DFT results

* trigonal Mg3Ir2ZnSi2 (P3m1): r2SCAN+rVV10 formation energy -0.58 eV per atom
* cubic CrAg3Te4 (P-43m): PBEsol lowest optical phonon at the zone centre (negative if imaginary) 29.91 cm⁻¹
* orthorhombic CdHg2S2Se (Cmc2_1): r²SCAN calculated band gap 0.27 eV
* orthorhombic Al3P2As (Pmn2_1): PBEsol hole mass (harmonic mean over directions) 0.397 m_e, shear modulus (Hill average) 43.63 GPa, Young's modulus (Hill average) 111.1 GPa, Poisson's ratio (Hill average) 0.274, Vickers hardness (empirical estimate) 6.588 GPa
* Zr3S4Te2 (P3m1), -1% biaxial strain in the (0001) plane: rVV10 lowest optical phonon at the zone centre (negative if imaginary) 20.47 cm⁻¹
* RuCuAl2 (Cmme): WC calculated band gap 0.00 eV
* rhombohedral CuSnBiTe (R3m): r²SCAN density of states within about 0.2 eV of the Fermi level 0.111 states/eV per atom
* tetragonal BeCdO2 (I-42d), +1% uniaxial strain along [100]: PBEsol volume 10.4 Å³ per atom
* tetragonal CoPdCu2N (P4/mmm): r²SCAN (remark: doubtful: the run may have ended in a false, metastable or unconverged electronic or spin state) lowest optical phonon at the zone centre (negative if imaginary) 120.4 cm⁻¹
* KLiCu2Br4 (I222), +1% uniaxial strain along [010]: HSE06 calculated smallest direct gap 4.297 eV
* hexagonal W3NbC4 (P-6m2): PET-OMat-S (machine-learned potential) bulk modulus 348 GPa
* monoclinic Sc2MnRu2Sn (C2/m): HSE06 calculated band gap 0.00 eV
* tetragonal SrCr2C2 (I4/mmm): HISS density of states within about 0.2 eV of the Fermi level 0.085 states/eV per atom, spin polarisation near the Fermi level 95.46 %, largest spin moment on one atom 2.885 μB
* orthorhombic NaTlInNbTe4 (I222): r²SCAN density 5.643 g/cm³, mean distance to the nearest neighbour 2.903 Å, lattice constant a 7.803 Å, lattice constant b 8.299 Å, lattice constant c 8.593 Å, mean distance from the Na site to its 14 nearest neighbours 3.862 Å
* HfNbMo2C4 (Cmmm): r²SCAN density 9.615 g/cm³, mean distance to the nearest neighbour 2.216 Å, lattice constant a 6.309 Å, lattice constant b 8.902 Å, lattice constant c 3.145 Å, mean distance from the Mo site to its 6 nearest neighbours 2.227 Å
* orthorhombic In2Al2N3Sb (Pmm2): r²SCAN density of states within about 0.2 eV of the Fermi level 0.161 states/eV per atom